Simulation summary

Crystal  Space group  Case  Theory  Remark  top zone-centre optical mode [cm⁻¹]
Ba3Sc2ZrO9  P-3m1  -  HSE06 hybrid DFT  without LO-TO splitting  712
Sn2PbSi5  P-42m  -  HISS  without LO-TO splitting  451
Pb4SSe2Te  R3m  +3% biaxial strain in the (11-20) plane  GFN1-xTB (tight binding)  without LO-TO splitting  267
V2TiWS8  Pmm2  -  r2SCAN+D3(BJ)  without LO-TO splitting  431
Nb2CuC  R-3m  -  GGA-PBEsol  without LO-TO splitting  655
PbSe2  I4/mcm  -  DFT-LDA  without LO-TO splitting  251
Pd5Sn  C2  -  HSE06 hybrid DFT  without LO-TO splitting  202
Ti4NO  P2/m  -  GGA-PBEsol  without LO-TO splitting  593
Ti3Mo2Si2C7  R3m  -  r2SCAN meta-GGA  without LO-TO splitting  813
BiRhI6  C2  -0.75% uniaxial strain along [100]  r2SCAN+D3(BJ)  without LO-TO splitting  199
SrVF6  R-3m  -  r2SCAN meta-GGA  doubtful: the cells may differ in a second way, such as a distortion that only some of them made, so their differences needn't come from the stated change; without LO-TO splitting  641
Pb4SnSTe4  R-3m  +1% biaxial strain in the (10-10) plane  HSE06 hybrid DFT  without LO-TO splitting  184